Computed values

We ran HSE on the Hf–Ge complex (HfZr–GeZr) in monoclinic ZrO2 (charge +1, spin 1/2, about C1 symmetry, nucleus: Zr with 7 O at 2.03 to 2.22 Å, 2.22 Å from the atom with the most spin) (remark: the isotropic part is numerically unsure by about 3 MHz; the isotropic part lacks core polarization) and found that its a_iso(⁹¹Zr) is 9.18 MHz. When O-site S (SO) in ZrHfO4 (space group Pc) (polar orthorhombic phase, Hf and Zr in alternate (001) planes, charge +1, spin 1/2, on the O site with 2 Hf and 1 Zr at a mean 2.11 Å, about C1 symmetry, nucleus: Zr with 6 O at 2.03 to 2.35 Å and 1 S at 2.50 Å, 2.5 Å from the atom with the most spin) is calculated with r2SCAN on HSE06 geometries (remark: this charge is never the stable one; the isotropic part is numerically unsure by about 3 MHz; the isotropic part lacks core polarization; in a test radical the isotropic part was over 25% off the all-electron value), the a_iso(⁹¹Zr) is 8.05 MHz.